Simulation summary

tetragonal Ba2RhPt3Ge4 in P-4m2
functional: r2SCAN meta-GGA
imaginary dielectric function ε_2 (interband only) at 3 eV: 6.9
imaginary dielectric function ε_2 (interband only) at 5 eV: 6.7